DFT results

- reaction IrCp(CO)2* → Ir(CO)2* + (Cp)* on Ir(211): r²SCAN+rVV10//rev-vdW-DF2 (remark: this method puts whole depositions too far uphill; a pose with a barely broken bond is lower) reaction energy (each species adsorbed separately) -0.86 eV
- *Ni(CH₂CHCH₂) → *Ni + *CH₂CHCH₂ on NiSi(111), Ni/Si-terminated: RPBE//rev-vdW-DF2 (remark: this method puts whole depositions too far uphill) reaction energy (each species adsorbed separately) -0.50 eV